Computed values

With HSE06, we obtain for the point defect O_i in rutile SnO2 (charge +1, spin 1/2, about C1 symmetry, nucleus: Sn with 7 O at 1.94 to 2.34 Å, 2.28 Å from the atom with the most spin) (remark: the isotropic part lacks core polarization) a smallest-magnitude principal value of the ¹¹⁹Sn hyperfine tensor of -7.07 MHz, a ¹¹⁹Sn HFC tensor principal value (second largest in magnitude) of -8.13 MHz and an A(¹¹⁹Sn) principal value (largest in magnitude) of -8.39 MHz.
Calculations on In on Si's site next to Sn on Si's site in diamond cubic Si [Fd-3m] (charge 0, spin 1/2, about C3v symmetry, nucleus: Sn with 3 Si at 2.52 Å and 1 In at 2.80 Å, part of the defect and with the most spin) with HSE06 (remark: the isotropic part lacks core polarization) yield a smallest-magnitude principal value of the ¹¹⁹Sn hyperfine tensor of 117 MHz, a ¹¹⁹Sn HFC tensor principal value (second largest in magnitude) of 117 MHz and an A(¹¹⁹Sn) principal value (largest in magnitude) of -732 MHz.